Np2Pd2In [No. 127] was studied in hybrid DFT (HSE06) (remark: not the ground state), where its largest spin moment on one atom equals 3.642 μB.

PbCdSn2TeSe3 [No. 47] was studied in DFT (r2SCAN), where its formation energy equals -0.47 eV/atom.

Within r²SCAN+SOC, Ge on the Si site (Ge_Si) in WRu3Si2 [No. 123] (25% Ge substitution) is found to have a density of states within about 0.4 eV of the Fermi level of 0.412 states/eV per atom.

Within HSEsol, Hf2CSn [No. 160] is found to have a computed band gap of 0.00 eV.

A neutral Cd-on-Cr antisite defect (Cd_Cr) in CdCrF6 [No. 148] (32 atoms per supercell) was studied in r²SCANh, where its computed widest gap near the Fermi level equals 1.229 eV, its computed gap between filled and empty levels equals 0.198 eV, its net spin moment of the cell equals 4 μB and its largest spin moment on one atom equals 1.456 μB.

Within evGW0@r²SCAN, Zr2N2O [No. 71] (+3% biaxial strain in the (100) plane, indexed on the ordered cell) is found to have a computed widest gap near the Fermi level of 3.127 eV and a computed gap between filled and empty levels of 3.127 eV.

Zr2PtSi2 [No. 71] was studied in PET-MAD-S 1.6 (machine-learned potential), where its lowest optical phonon at the zone centre (negative if imaginary) equals 118.0 cm⁻¹.

The (001) face of Sc2S3 [No. 70] (10.9-Å-thick slab) was studied in DFT (r2SCAN), where its computed band gap equals 1.83 eV. Measurements on bulk Sc2S3 (Fddd) find a band gap of 2.8 eV.

Within SG4, the (001) face of Ta2Pt4Ni3 [No. 12] (22.6-Å-thick slab) (remark: doubtful: it includes the strain energy of another functional's geometry) is found to have a surface energy of 2.76 J/m2.

The (11-20) face of MgPb4S2Se3 [No. 160] (4.2-Å-thick slab) was studied in r²SCAN+rVV10 (remark: doubtful: the cells may differ in a second way, such as a distortion that only some of them made, so their differences needn't come from the stated change), where its electron affinity equals 2.87 eV.

The (010) face of MnFeS3 [No. 11] (4.8-Å-thick slab) was studied in DFT (PBEsol) (remark: doubtful), where its mean distance to the nearest neighbour equals 2.125 Å, its distance between the film's outermost nuclei equals 3.967 Å and its shortest distance between two atoms equals 2.082 Å.

Within PBEsol+DMFT, LuTi7Co8 [No. 227] (widely separated impurity pair) is found to have a largest lasting moment of a d shell in the paramagnet of 0.547 μB and a largest instantaneous moment of a d shell of 1.622 μB.

Within PET-MAD-S 1.6 (machine-learned potential), the (11-20) surface of Cd5SSe3Te [R3m] (4.3 Å film) is found to have a surface energy of 0.28 J/m2.

CoSbS3 [No. 12] was studied in r²SCAN+rVV10, where its lattice constant a equals 6.146 Å, its lattice constant b equals 10.57 Å, its lattice constant c equals 6.435 Å, its density equals 4.615 g/cm³, its mean distance to the nearest neighbour equals 2.315 Å and its β of the conventional cell equals 107.5 °.

Within DFT (LDA), neutral interstitial Cd (Cd_i) in ordered CdS0.25Se0.75 [No. 6] (32 atoms per supercell) is found to have a net spin moment of the cell of 0.000 μB and a largest spin moment on one atom of 0.000 μB.

Cu substituting for Mn in MnBiVO5 [P1] (1 in 4) was studied in DFT (r2SCAN), where its substitution energy equals 3.03 eV.

Within hybrid DFT (HSE06), the (110) face of Zr3Mn2Au [No. 123] (6.7-Å-thick slab) is found to have a density of states within about 0.2 eV of the Fermi level of 0.439 states/eV per atom, a spin polarisation near the Fermi level of -17.98 % and a largest spin moment on one atom of 3.661 μB.

LiMnSb [No. 129] was studied in DFT (r2SCAN), where its largest spin moment on one atom equals 4.345 μB.

Pt substituting for Ni (site 3 of 5) in Mn2Fe3Ni7 [F222] (7.14% Pt) was studied in DFT (PBEsol), where its density of states within about 0.4 eV of the Fermi level equals 1.154 states/eV per atom, its spin polarisation near the Fermi level equals -15.46 %, its net spin moment of the cell equals 36.09 μB and its largest spin moment on one atom equals 2.912 μB.

Within GFN1-xTB (tight binding), N substituting for O (site 2 of 5) in TaTi5O12 [C2/m] (1 in 24) is found to have a density of states within about 0.4 eV of the Fermi level of 0.565 states/eV per atom.

The (11-20) face of LaPtBi [No. 186] (4.7-Å-thick slab) was studied in hybrid DFT (HSE06), where its electron affinity equals 3.46 eV.

Fe substituting for Cu in TiNiCuZn [F-43m] (1 in 8) was studied in hybrid DFT (HSE06), where its density of states within about 0.4 eV of the Fermi level equals 0.483 states/eV per atom.

Within rVV10, a free-standing 2D crystal of Hf2TiTe6 [No. 12] (layer number N = 1) is found to have a density of states within about 0.2 eV of the Fermi level of 0.358 states/eV per atom.

Within PET-MAD-S 1.6 (machine-learned potential), ordered Hf0.5Zr1.5Pt2AlBi [No. 5] is found to have a transverse speed of sound in a polycrystal of 2.069 km/s and an elastic Debye temperature of 249.0 K.

Se on the S site (Se_S) (site 2 of 2) in Y6SbP2S3 [No. 2] (1 out of 9) was studied in r²SCAN+D3(BJ), where its density of states within about 0.4 eV of the Fermi level equals 0.304 states/eV per atom.

A neutral Zn-on-In antisite defect (Zn_In) (site 2 of 3) in Ba2Zn3In4Sn [No. 115] (30 atoms per supercell) was studied in DFT (PBEsol), where its density of states within about 0.4 eV of the Fermi level equals 0.387 states/eV per atom.

Within hybrid DFT (HSE06), the (100) face of CaLa2Pt2 [No. 127] (11.9-Å-thick slab) is found to have a computed band gap of 0.00 eV.

The (010) face of ScCoTiSi2 [No. 12] (5.8-Å-thick slab) was studied in r²SCAN+rVV10, where its surface energy equals 2.54 J/m2.

Within DFT (r2SCAN), Zr2Ru3In [P4/mmm] is found to have a lattice constant a of 3.256 Å and a lattice constant c of 9.630 Å.

The (001) surface of ZrNb2Mo2 [Cmcm] (7.0 Å film) was studied in hybrid DFT (HSE06) (remark: doubtful: it includes the strain energy of another functional's geometry), where its surface energy equals 2.40 J/m2.

Within hybrid DFT (HSE06), TaIr2RuSi2 [No. 107] (remark: doubtful: the average over energy may be far from the value at the Fermi level itself, and can even change the other way) is found to have a density of states within about 0.4 eV of the Fermi level of 0.171 states/eV per atom.

Within PET-MAD-S 1.6 (machine-learned potential), a neutral vacancy on the Zn sublattice (V_Zn) (site 1 of 3) in Hg2Zn5Te7 [No. 119] (relative to the pure elements, supercell of 28 atoms) is found to have a formation energy of 2.45 eV.